First-principles data

With PBEsol, we obtain for niobium zirconium molybdenum boride (NbZr2MoB8) (Pmmm) a ρ_calc of 6.719 g cm⁻³, an avg. NN distance rNN of 2.017 Å, a lattice constant a of 3.116 Å, a b lattice parameter of 5.391 Å, a unit-cell parameter c of 6.737 Å and an average nearest-neighbor distance at the 12-coordinate Nb site of 2.423 Å. With PBEsol, we obtain for L12 Ni3Mn (Pm-3m) a ρ_calc of 8.906 g cm⁻³, an avg. NN distance rNN of 2.479 Å, a lattice constant a of 3.505 Å and an average nearest-neighbor distance at the 12-coordinate Mn site of 2.479 Å. Experimentally, it has a = 3.59 Å (L1_2). With PBEsol, we obtain for zinc lead telluride (Zn3PbTe4) (P63mc) a ρ_calc of 5.969 g cm⁻³, an avg. NN distance rNN of 2.695 Å, a lattice constant a of 8.843 Å, a unit-cell parameter c of 7.508 Å and an average nearest-neighbor distance at the 4-coordinate Pb site of 3.073 Å. With PBE+D3(BJ), we obtain for zirconium rhenium sulfide (ZrReS4) (P-6m2) a ρ_calc of 5.797 g cm⁻³, an avg. NN distance rNN of 2.475 Å, a lattice constant a of 3.379 Å, a unit-cell parameter c of 11.75 Å and an average nearest-neighbor distance at the 6-coordinate Zr site of 2.535 Å.